crystal	symmetry	system	theory	remark	result
bismuth platinum selenide BiPtSe	P2$_{1}$3, #198	-	r²SCAN+rVV10	-	ρ$_{calc}$ 11.83 g/cm^3; decomposition energy ΔE$_{d}$ (compound minus competing phases) -32 meV/atom; atomisation energy per atom 4.18 eV per atom; total DOS at the Fermi energy 0.46 per eV per atom
PdSiS	P213	-	HSE06	-	calculated VBM–CBM gap 1.0 eV
KCuZnAs	R3m	-	r²SCAN+rVV10	-	bulk modulus B$_{0}$ 38 GPa
indium tungsten selenide In$_{3}$W$_{2}$Se$_{7}$	P-6, #174	(10-13) face	r²SCAN+rVV10	may be polar	surface energy per unit area 0.7 J m⁻²
La2BeB2O7	P-421m	-	HSE06	-	calculated minimum direct energy gap 6.65 eV; calculated band-gap energy (incl. SOC) 6.55 eV; ρ$_{calc}$ 5.36 g/cm^3; decomposition energy ΔE$_{d}$ (compound minus competing phases) 88 meV/atom
Mg5OS4	R-3m	-	r²SCAN+rVV10	-	E$_{f}$ -1.8 eV per atom
BeCdSi$_{2}$P$_{4}$	I-4, #82	-	r2SCAN	-	bulk modulus B$_{0}$ 90 GPa
Sn3Ge5Si2O20	Cmm2	-	r2SCAN	-	volume per atom 10 A^3/atom